W2Mo2SeTe7 (space group Pm), neutral Te-on-W antisite (next to 2 Mo and 6 Te), 24-atom cell / rev-vdW-DF2 / N(E) within ~0.4 eV of EF: 0.382 states/eV per atom
KNa4Ba (space group No. 187) / DFT (PBE) / N(E) within ~0.4 eV of EF: 0.750 states/eV per atom
orthorhombic Co2C, N_C defect, 25% N doping, +3.6% biaxial strain in the (001) plane / DFT (PBEsol) (remark: doubtful) / N(E) within ~0.4 eV of EF: 0.981 states/eV per atom
Ga3Al2AsSb4 (space group No. 8) / DFT (PBEsol) (remark: doubtful) / N(E) within ~0.4 eV of EF: 0.033 states/eV per atom
TiCrN2 (space group No. 123), Mn_Cr defect, substituted fraction x = 1/8 / DFT (PBEsol) / N(E) within ~0.4 eV of EF: 0.487 states/eV per atom / spin polarisation in the vicinity of the Fermi level: 16.40 % / total magnetization of the cell: 19.24 μ_B / highest spin moment of any atom: 2.747 μ_B
rock-salt HfN (space group No. 225) / r2SCAN+SOC / N(E) within ~0.4 eV of EF: 0.283 states/eV per atom
TaVN2 (space group No. 157) / AM05 / N(E) within ~0.4 eV of EF: 0.221 states/eV per atom
Co2NiAgAl4 (space group No. 47), Au_Co defect (site 1 of 2), dopant: Au, 25% / DFT (PBE) / N(E) within ~0.4 eV of EF: 0.439 states/eV per atom / spin polarisation in the vicinity of the Fermi level: -14.75 % / total magnetization of the cell: 1.654 μ_B / highest spin moment of any atom: 0.690 μ_B
face-centered cubic Ir / DFT (PBE) / N(E) within ~0.4 eV of EF: 0.849 states/eV per atom
Ti3Co2NiSi2Ge (space group No. 6) / DFT (PBE) / N(E) within ~0.4 eV of EF: 0.793 states/eV per atom / mixing enthalpy with respect to Amm2 Ti3Co2NiSi3 and Amm2 Ti3Co2NiGe3: -6.448 meV atom⁻¹
ferrite (Fe), Ni_Fe defect, dopant: Ni, 12.5% / DFT (PBE) / N(E) within ~0.4 eV of EF: 0.935 states/eV per atom / spin polarisation in the vicinity of the Fermi level: -22.36 % / total magnetization of the cell: 18.38 μ_B / highest spin moment of any atom: 2.574 μ_B
SnSi5GeC5 (space group Pm) / LAK / N(E) within ~0.4 eV of EF: 0.067 states/eV per atom
LaNiBN (space group No. 129), V_La[0] defect, supercell size: 32 atoms / AM05 / N(E) within ~0.4 eV of EF: 0.360 states/eV per atom
KFe2As2 (space group I4/mmm) / DFT (PBE) / N(E) within ~0.4 eV of EF: 0.756 states/eV per atom / spin polarisation in the vicinity of the Fermi level: -57.78 % / highest spin moment of any atom: 0.900 μ_B
TiAl3 (space group C2/m) / DFT (PBEsol) / N(E) within ~0.4 eV of EF: 0.589 states/eV per atom
WMo2C3 (space group No. 187), V_Mo[0] defect, supercell size: 24 atoms / r2SCAN meta-GGA / N(E) within ~0.4 eV of EF: 0.257 states/eV per atom
C54 TiSi2 (space group Fddd), neutral Si vacancy, under +2.4% of biaxial strain in the (001) plane, 36-atom cell / DFT (PBE) / N(E) within ~0.4 eV of EF: 0.461 states/eV per atom
TaPbS2 (space group No. 194), Sb_Pb defect, substituted fraction x = 1/8 / DFT-LDA / N(E) within ~0.4 eV of EF: 0.283 states/eV per atom
AgCuAl2 (space group R3m) / PW91 / N(E) within ~0.4 eV of EF: 0.318 states/eV per atom
TaSi4C5 (space group No. 156) / DFT (PBEsol) / N(E) within ~0.4 eV of EF: 0.223 states/eV per atom
Nb3W2C2N3 (space group No. 156) / DFT (PBE) / N(E) within ~0.4 eV of EF: 0.166 states/eV per atom
C2Si3 (space group No. 8), B_Si defect (site 2 of 6), dopant: B, 8.33% / GFN1-xTB (tight binding) / N(E) within ~0.4 eV of EF: 0.053 states/eV per atom
NbWMo2 (space group Cmm2) / r2SCAN meta-GGA / N(E) within ~0.4 eV of EF: 0.495 states/eV per atom
In2Al3 (space group P-1) / DFT (PBE) (remark: doubtful) / N(E) within ~0.4 eV of EF: 0.409 states/eV per atom
Hf2TiC3 (space group P-3m1), neutral Ti vacancy, 24-atom cell / DFT (PBEsol) / N(E) within ~0.4 eV of EF: 0.284 states/eV per atom
BaGa2H2 (space group No. 164), C_H defect, substituted fraction x = 1/12 / DFT-LDA (remark: doubtful) / N(E) within ~0.4 eV of EF: 0.190 states/eV per atom
PdCo5 (space group P-6m2) / PW91 / N(E) within ~0.4 eV of EF: 0.995 states/eV per atom / spin polarisation in the vicinity of the Fermi level: -61.36 % / highest spin moment of any atom: 1.773 μ_B
V3BiSb (space group No. 166) / DFT-LDA / N(E) within ~0.4 eV of EF: 0.937 states/eV per atom / mixing enthalpy with respect to R-3m V3Sb2 and R-3m V3Bi2: 22.15 meV atom⁻¹
TaWMo (space group No. 107), Zr_Ta defect, substituted fraction x = 1/9 / r2SCAN+SOC / N(E) within ~0.4 eV of EF: 0.448 states/eV per atom
TiZr2N3 (space group No. 164), V_Zr[0] defect, supercell size: 24 atoms / optB88-vdW / N(E) within ~0.4 eV of EF: 0.343 states/eV per atom
LiAg2Ga (space group No. 225), Hg_Ga defect, substituted fraction x = 1/8 / vdW-DF / N(E) within ~0.4 eV of EF: 0.264 states/eV per atom
NiAuIn2 (space group No. 12), Pt_Ni defect (next to 2 Au, 6 In and 2 Ni), dopant: Pt, 11.1% / DFT (PBEsol) / N(E) within ~0.4 eV of EF: 0.399 states/eV per atom